First-principles data

| Compound | Space group | System | Theory | Remark | Highest phonon wavenumber at q = 0 (without LO–TO splitting) [cm^-1] |
|---|---|---|---|---|---|
| CaCuP | P6₃/mmc | +3% axial strain along [0001] at fixed cross-section | r²SCAN | without LO-TO splitting | 293 |
| BiCaScSe₂Te₂ | P2/m | - | PET-OMat-S (machine-learned potential) | without LO-TO splitting | 215 |